Simulation summary

cubic Ag3AsSe4 (P-43m), -2.4% equibiaxial strain in (111) / MGGAC / electronic DOS in a window of about ±0.2 eV centered on the Fermi energy: 0.300 states/eV per atom
orthorhombic Mo2PtNi (Pmmm) / r²SCAN+rVV10 / electronic DOS in a window of about ±0.2 eV centered on the Fermi energy: 0.812 states/eV per atom / mean Fermi velocity ⟨v_F⟩: 3.685 10⁵ m/s
tetragonal Mg2CoAg (P4/mmm), at the lattice parameters of Mg2PtAg / PBEsol+SOC / electronic DOS in a window of about ±0.2 eV centered on the Fermi energy: 1.121 states/eV per atom / largest atomic spin magnetic moment: 0.839 μ_B / maximum absolute m_orb over all atomic sites: 0.091 μ_B
tetragonal Ba2GaAl7 (P-4m2) / revTPSS (remark: doubtful) / electronic DOS in a window of about ±0.2 eV centered on the Fermi energy: 0.237 states/eV per atom